Calculated properties

At the r2SCAN meta-GGA level, C2 P1 Sn1 Ta4 (#187) shows a V/N of 14.6 Å³/atom.
At the DFT-LDA level, P2 S1 (#11) shows a V/N of 18.5 Å³/atom.
At the DFT (PBEsol) level, Ca1 Ge4 Ir4 Sr1 (#65) (+1.5% biaxial strain in the (001) plane, other dimensions held) shows a lowest optical-branch frequency at the BZ center (negative for an imaginary mode) of 74.12 1/cm.
According to DFT (PBEsol), Au2 Ga1 Sr1 (#166) has a polycrystalline transverse sound velocity of 1.566 km s⁻¹ and a Debye temperature derived from elastic moduli of 183.4 K.
According to DFT (PBEsol), CsLi2TeCl (I4mm) has an ε(0) of 10.1.
At the CHGNet 0.3.0 (machine-learned potential) level, La6Sb3Se2S (C2/m) (-1.5% uniaxial strain along [010]) shows a V/N of 31.0 Å³/atom.
According to mBEEF, Al1 Cu4 Ta1 (#216) has a V/N of 12.8 Å³/atom.
According to r2SCAN meta-GGA, zirconium trialuminide (#166) has a bulk modulus of 112 GPa.
At the r²SCAN+D3(BJ)-ATM level, Cs1 Li1 O2 Zn1 (#119) shows a V/N of 15.0 Å³/atom.
At the r2SCAN meta-GGA level, Zn3HgW2O8 (P1) (remark: without LO-TO splitting) shows an ω_max(Γ) of 907 1/cm.
At the DFT (PBEsol) level, C4 Ge1 Sn5 (#8) shows a formation enthalpy of 0.73 eV/atom.
At the HSE12 level, Ba1 Si2 Sr1 Zn2 (#164) (remark: doubtful: the k-mesh, or the interpolation on it, may be too coarse) shows a near-Fermi-level density of states (DOS, window half-width ≈ 0.2 eV) of 0.098 states/eV per atom.